{"compound": "GaB₅N₆", "space_group": "P6̄2m, No. 189", "system": "-2.4% biaxial strain in the (11-20) plane", "method": "rev-vdW-DF2", "hole eff. mass (directional harmonic avg.) [m₀]": 0.964, "total energy per atom referenced to zero strain [meV/atom]": 13.34, "⟨σ_∥⟩ (tension positive) [GPa]": -9.314}
{"compound": "NaH", "space_group": "Fm-3m", "method": "DFT (PBE)", "hole eff. mass (directional harmonic avg.) [m₀]": 1.486}
{"compound": "BaBeTe2", "space_group": "P3m1", "method": "DFT (PBEsol)", "hole eff. mass (directional harmonic avg.) [m₀]": 0.702}
{"compound": "ZrSi3O8", "space_group": "P-4m2", "system": "+3% biaxial strain in the (001) plane, other dimensions held", "method": "DFT (PBEsol)", "remark": "doubtful", "hole eff. mass (directional harmonic avg.) [m₀]": 1.890}
{"compound": "Sc₃YGaN₅", "space_group": "R3m, No. 160", "method": "RPBE", "hole eff. mass (directional harmonic avg.) [m₀]": 0.577}
{"compound": "Mg2SnSiN4", "space_group": "Ama2", "method": "SCAN", "hole eff. mass (directional harmonic avg.) [m₀]": 1.255}
{"compound": "In2GaYN4", "space_group": "Pm", "system": "+2% uniaxial strain along [001]", "method": "DFT (LDA)", "hole eff. mass (directional harmonic avg.) [m₀]": 1.825}
{"compound": "CaCo2O4", "space_group": "Pmmn", "method": "DFT (LDA)", "remark": "doubtful", "hole eff. mass (directional harmonic avg.) [m₀]": 5.245}
{"compound": "GaScAl₂O₆", "space_group": "R3, No. 146", "system": "-2.25% biaxial strain in the (0001) plane, other dimensions held", "method": "AM05", "hole eff. mass (directional harmonic avg.) [m₀]": 1.587}
{"compound": "Ga₅Al₃N₈", "space_group": "P3m1, No. 156", "system": "-1% uniaxial strain along [1-100]", "method": "DFT (PBEsol)", "hole eff. mass (directional harmonic avg.) [m₀]": 0.667, "total energy per atom referenced to zero strain [meV/atom]": 1.063, "applied uniaxial stress (σ > 0 for tension) [GPa]": -2.998}
{"compound": "BAlN₂", "space_group": "P4̄m2, No. 115", "system": "-1.5% biaxial strain in the (001) plane", "method": "DFT (r2SCAN)", "remark": "doubtful", "hole eff. mass (directional harmonic avg.) [m₀]": 0.714}
{"compound": "wurtzite GaP", "space_group": "P6₃mc, No. 186", "system": "-1.5% biaxial strain in the (0001) plane", "method": "DFT (r2SCAN)", "hole eff. mass (directional harmonic avg.) [m₀]": 0.291, "total energy per atom referenced to zero strain [meV/atom]": 6.252, "⟨σ_∥⟩ (tension positive) [GPa]": -3.380, "lab value": "unstrained GaP (F-43m): hole mass 0.6 m_e (weighted average)"}
{"compound": "SnSi₇C₈", "space_group": "P3m1, No. 156", "method": "PBEsol+D3(BJ)", "hole eff. mass (directional harmonic avg.) [m₀]": 0.588}
{"compound": "Sr₂ScNbO₆", "space_group": "P4/mmm, No. 123", "method": "DFT (r2SCAN)", "remark": "doubtful", "hole eff. mass (directional harmonic avg.) [m₀]": 1.465}
{"compound": "Na2Li2OSe", "space_group": "R3m", "system": "on the lattice of Na2Li2OTe", "method": "DFT (PBEsol)", "remark": "doubtful", "hole eff. mass (directional harmonic avg.) [m₀]": 0.691}
{"compound": "ScSbSe₃", "system": "2D slab", "method": "DFT (r2SCAN)", "hole eff. mass (directional harmonic avg.) [m₀]": 0.417}
{"compound": "Sr₂OBr₂", "space_group": "Cmmm, No. 65", "system": "on the lattice of Sr2OCl2", "method": "DFT (PBEsol)", "hole eff. mass (directional harmonic avg.) [m₀]": 1.211}
{"compound": "beta-quartz SiO₂", "system": "-1% biaxial strain in the (11-20) plane", "method": "PBE+D3(BJ)", "remark": "doubtful", "hole eff. mass (directional harmonic avg.) [m₀]": 2.814}
{"compound": "CsLiSnN₂", "space_group": "P4̄m2, No. 115", "system": "-0.5% biaxial strain in the (001) plane", "method": "DFT (r2SCAN)", "remark": "doubtful", "hole eff. mass (directional harmonic avg.) [m₀]": 1.600}
{"compound": "Mo₂SSe₃", "system": "2D slab, -1.5% biaxial strain in its plane", "method": "DFT (r2SCAN)", "hole eff. mass (directional harmonic avg.) [m₀]": 0.631, "total energy per atom referenced to zero strain [meV/atom]": 7.217, "avg. in-plane σ_2D (tension > 0) [N/m]": -2.419}
{"compound": "Sc₂LaAlO₆", "space_group": "R3, No. 146", "method": "DFT (PBEsol)", "hole eff. mass (directional harmonic avg.) [m₀]": 2.071}
{"compound": "2H-SnS₂", "system": "+1.6% biaxial strain in the (0001) plane", "method": "GLLB-SC", "hole eff. mass (directional harmonic avg.) [m₀]": 0.522}
{"compound": "GeBiSb₃Te₇", "space_group": "P3m1, No. 156", "method": "rev-vdW-DF2", "remark": "doubtful: the gap is so narrow that the bands may be inverted", "hole eff. mass (directional harmonic avg.) [m₀]": 0.052}
{"compound": "BaPbZr₂O₆", "space_group": "Amm2, No. 38", "system": "at 6 GPa", "method": "DFT (PBE)", "hole eff. mass (directional harmonic avg.) [m₀]": 1.616}
{"compound": "Ge₃SiO₈", "space_group": "R3̄, No. 148", "system": "+1.2% biaxial strain in the (0001) plane", "method": "r²SCAN+D3(BJ)", "hole eff. mass (directional harmonic avg.) [m₀]": 0.896}
{"compound": "La2Zr2O7", "space_group": "Fd-3m", "method": "DFT (PBE)", "remark": "doubtful", "hole eff. mass (directional harmonic avg.) [m₀]": 1.381}
{"compound": "baddeleyite (ZrO₂)", "system": "-0.75% biaxial strain in the (010) plane", "method": "DFT (LDA)", "remark": "doubtful", "hole eff. mass (directional harmonic avg.) [m₀]": 2.181}
{"compound": "ScInN₂", "space_group": "C2/m, No. 12", "system": "+1.5% biaxial strain in the (001) plane", "method": "DFT (PBEsol)", "remark": "doubtful", "hole eff. mass (directional harmonic avg.) [m₀]": 0.603}
{"compound": "Na₃CuBr₄", "space_group": "P4̄3m, No. 215", "method": "DFT (PBE)", "remark": "doubtful", "hole eff. mass (directional harmonic avg.) [m₀]": 4.388}
{"compound": "ScGa₂AlO₆", "space_group": "R3, No. 146", "system": "+2.4% uniaxial strain along [0001]", "method": "DFT (PBE)", "hole eff. mass (directional harmonic avg.) [m₀]": 2.236}
{"compound": "KZrPBr2", "space_group": "P-6m2", "method": "DFT (PBE)", "hole eff. mass (directional harmonic avg.) [m₀]": 1.181}
{"compound": "Cd₂MgTe₃", "space_group": "I4̄m2, No. 119", "method": "DFT (PBEsol)", "hole eff. mass (directional harmonic avg.) [m₀]": 0.231, "Voigt–Reuss–Hill shear modulus [GPa]": 13.15, "E_VRH [GPa]": 35.52, "C11 [GPa]": 61.53, "C12 [GPa]": 24.03}